Task: estimate the DFT (r2SCAN) result for Fe2GeN3 (Cmc21).
Answer: altermagnetic (AM) stabilisation energy ΔE = min(E_non-AM) − min(EAM) 14.6 meV per magnetic atom, average altermagnetic (AM) splitting of opposite-spin bands 0.019 eV, maximal altermagnetic spin-splitting energy 0.06 eV and spin polarisation of the current along its most favourable direction 10 %

Q: What does PBE+U give for FeCrO3 (R3c)?
A: The altermagnetic (AM) stabilisation energy ΔE = min(E_non-AM) − min(EAM) is 41.0 meV per magnetic atom, the average altermagnetic (AM) splitting of opposite-spin bands is 0.031 eV and the maximal altermagnetic spin-splitting energy is 0.21 eV.

Task: estimate the r²SCAN+U+rVV10 result for MnI2 (Pnnm).
Answer: altermagnetic (AM) stabilisation energy ΔE = min(E_non-AM) − min(EAM) 8.6 meV per magnetic atom

Q: What does PBE+U give for CoAgF5 (C2/c)?
A: The altermagnetic (AM) stabilisation energy ΔE = min(E_non-AM) − min(EAM) is 36.4 meV per magnetic atom, the average altermagnetic (AM) splitting of opposite-spin bands is 0.014 eV and the maximal altermagnetic spin-splitting energy is 0.07 eV.

Task: estimate the r²SCAN+rVV10 result for FeOCl (P42/m).
Answer: altermagnetic (AM) stabilisation energy ΔE = min(E_non-AM) − min(EAM) 8.1 meV per magnetic atom, average altermagnetic (AM) splitting of opposite-spin bands 0.094 eV and maximal altermagnetic spin-splitting energy 0.42 eV

Q: What does r²SCAN+U give for Fe3NiO5F (P21)?
A: The altermagnetic (AM) stabilisation energy ΔE = min(E_non-AM) − min(EAM) is 18.7 meV per magnetic atom, the average altermagnetic (AM) splitting of opposite-spin bands is 0.035 eV and the maximal altermagnetic spin-splitting energy is 0.17 eV.

Task: estimate the r²SCAN+U result for CoRbO2 (Pna21).
Answer: altermagnetic (AM) stabilisation energy ΔE = min(E_non-AM) − min(EAM) 54.6 meV per magnetic atom, average altermagnetic (AM) splitting of opposite-spin bands 0.014 eV and maximal altermagnetic spin-splitting energy 0.17 eV

Task: estimate the DFT (r2SCAN) result for Cu2Y2O5 (I41/amd).
Answer: altermagnetic (AM) stabilisation energy ΔE = min(E_non-AM) − min(EAM) 11.6 meV per magnetic atom, average altermagnetic (AM) splitting of opposite-spin bands 0.033 eV and maximal altermagnetic spin-splitting energy 0.15 eV

Task: estimate the r²SCAN+U result for FeO (C2/c).
Answer: altermagnetic (AM) stabilisation energy ΔE = min(E_non-AM) − min(EAM) -18.6 meV per magnetic atom